We ran the RPA on the spins' coupling (on r2SCAN+U's orbitals) on monoclinic Mn$_2$Te$_3$O$_8$ (No. 15) and found that its RPA energy gain of ferromagnetic over antiparallel alignment is -9 meV per magnetic atom.
We ran the RPA on the spins' coupling (on r2SCAN+U's orbitals) on triclinic CoC$_2$PO$_4$NH$_6$ (No. 2) (remark: too small to rank the orders) and found that its RPA energy gain of ferromagnetic over antiparallel alignment is -4 meV per magnetic atom.